Simulation summary

We ran r2SCAN ΔSCF on r2SCAN+rVV10 geometries on a surface Si atom (bonded to 3 Ni and Si, and to Si of the adsorbate; 0.5 Å above the adsorbate-free surface's top heavy atom) beside intact adsorbed SiH2 on pristine (010) facet of Pnma NiSi (smallest lattice constant b) (surface coverage 0.89 nm⁻²) (remark: its lab check passed, but had no case like this; the thin slab distorts; the surface is metastable, as it has a lower form; at best metastable, as a reacted form is lower; a bond of the surface opens) and found that its core-level Si 2p3/2 binding energy (from the Fermi level, calibrated to one measured line) is 99.13 eV, its core-level Si 2p3/2 binding-energy shift (relative to the substrate's own line) is -0.44 eV, its initial-state part of the Si 2p3/2 shift (relative to the substrate's own line) is -0.29 eV and its final-state (screening) part of the Si 2p3/2 shift (relative to the substrate's own line) is -0.15 eV. When Mo diffusion via vacancies in Al3Ru2 in I4/mmm (occupying the Ru lattice site, associated with a missing Ru atom) is calculated with RPBE on r2SCAN geometries (remark: the same calculation in r2SCAN missed its lab check; an upper bound), the activation energy of diffusion at a fixed vacancy concentration is 2.72 eV. When a Zn-for-In substitution neighboring an In vacancy in c-indium oxide (on In bonded to 6 O at 2.18 Å on average and In bonded to 6 O at 2.19 Å on average, magnetization 3 μB per cell at charge +1 and 2 μB per cell at charge 0) is calculated with HISS (remark: the same atoms are lower as another defect; the spin is unsure), the mass-weighted displacement ΔQ between the charge states (+1/0) is 3.12 amu^½ Å and the largest displacement of an atom between the charge states (+1/0) is 0.17 Å. When SiH2I2(ads) → SiHI2(ads) + H(ads) over EtCp-precovered (1.9 per nm²) Co/Si-terminated CoSi(100) (surface cell area 1.56 nm²) is calculated with harmonic transition-state theory on rev-vdW-DF2 (remark: this method missed its lab check on clean surfaces' barriers), the log10 of the backward rate constant in s⁻¹ (300 °C, per site at unit coverages) is 10.5 and the log10 of the reaction probability per collision from the gas (300 °C, if the layer doesn't block it) is 0.0. We ran LC-ωPBE-D3(BJ)/SMD//B3LYP-D4 with no outer waters on the aqueous equilibrium [Fe(C3H4N2)(H2O)5]²⁺ + C3H4N2 ⇌ [Fe(C3H4N2)2(H2O)4]²⁺ + H2O (ligand, in any protonation state: pyrazole) (remark: the same calculation in ωB97M-V/SMD missed its lab check; the method's mean absolute error on like measurements is 10.4 log units) and found that its log10 of the binding constant at 25 °C is 0.5. We ran RPBE//r2SCAN+rVV10 on the reaction Zr(C2H5)2* + F* + Zn(C2H5)2(g) → Zr(C2H5)3* + ZnF(C2H5)(g) at a top Zr atom (originally bonded to 6 F) on amorphous ZrF4 (1.39 nm² cell) (remark: not checked against measurements; one site of one small amorphous model) and found that its reaction energy of the ligand's uptake is 2.16 eV. We ran PBEsol on r2SCAN geometries on Bi diffusion via vacancies in TiN (titanium nitride) in Fm-3m (occupying the N lattice site, associated with a missing N atom) (remark: the same calculation in r2SCAN missed its lab check) and found that its activation energy of diffusion at a fixed vacancy concentration is 2.69 eV. We ran HSE on an interstitial Ta atom in AlInP2 in P-4m2 (chemical potentials referenced to the elemental phases) (remark: a lower state may be missing; a hybrid suits this metal reservoir poorly; not checked against measurements) and found that its formation energy with Fermi level in mid gap is 3.79 eV, its most stable charge with Fermi level in mid gap is 2 e, its formation energy with Fermi level at valence band top (charge +4) is 0.97 eV, its formation energy with Fermi level at valence band top (charge +2) is 1.52 eV, its formation energy with Fermi level at valence band top (charge +1) is 2.67 eV and its formation energy with Fermi level at valence band top (charge 0) is 4.41 eV.